r2SCAN+U gives the (100) facet of A-site-ordered perovskite Fe4Cu3NdO12 a γ_surf of 1.33 J/m2. r2SCAN+rVV10 gives Au2HgAs2 (space group Cmcm) a formation enthalpy of 0.01 eV/atom. r²SCAN gives Ni7Ba12Na2O27 (space group P321) a formation enthalpy of -2.08 eV/atom. r²SCAN predicts that CoFe3B3 (space group I41/amd) has a computed energy gap of 0.00 eV. r2SCAN+rVV10 predicts that Pt2Se (space group P-1) has a net spin moment of 0.00 Bohr magnetons per atom. r²SCAN predicts that GaPtSi (space group R-3m) has a computed energy gap of 0.00 eV. r2SCANh gives TaOsCu2O6 (space group R-3) an atomic volume of 10.6 Å^3/atom. HSE gives Ru2NdO5 (space group Pnma) (remark: 4f levels left out) a computed Eg (direct) of 1.18 eV.